SevenNet-0 (machine-learned potential) gives CP4Zr4 in I4/mmm a volume of 24.7 Å³/atom.
PBE predicts that intermetallic NiPt in R-3m (treated as non-magnetic) has a volume of 13.5 Å³/atom.